First-principles data

formula & space group & method & remark & formation energy referenced to the P4/nmm phases of HfVGe and ZrVGe [meV atom⁻¹] \\
\hline
Hf$_3$ZrV$_4$Ge$_4$ & I4mm, No. 107 & AM05 & doubtful: it includes the strain energy of another functional's geometry & 0.582 \\